Computed values

MgZnO2 (Pmc21) with Nb on 12.5% of the Mg sites (2.6×10²¹ cm⁻³), ordered alloy, periodic array of neutral dopants, at the undoped r2SCAN lattice, no spin-orbit coupling; DFT-r2SCAN (remark: not checked against measurements); proportion of the CBM wavefunction residing on Nb 3.0 %; CB edge exchange splitting (minority spin minus majority spin) 0.089 eV